CaRhPN (P4/nmm) | r²SCAN | PDOS(EF) of calcium 3d orbitals per eV per atom of Ca: 0.11 | PDOS(EF) of rhodium 4d orbitals per eV per atom of Rh: 0.23 | PDOS(EF) of phosphorus 3p orbitals per eV per atom of P: 0.17 | PDOS(EF) of nitrogen 2p orbitals per eV per atom of N: 0.15